- amorphous InGaZnO4 of low density (5.24 g/cm³), O atom (bonded to 1 In, 1 Ga and 1 Zn; 2.53 Å from the defect) at an O vacancy (charge 0; the missing O was bonded to 2 Ga and 1 Zn; nearest metals Zn at 1.4 Å, Ga at 1.7 Å, Ga at 2.8 Å, Ga at 3.6 Å and In at 3.7 Å): HSE06 on r2SCAN geometries (remark: such values missed their lab check; a learned potential made the glass) C_Q (e²qQ/h) of ¹⁷O 6.90 MHz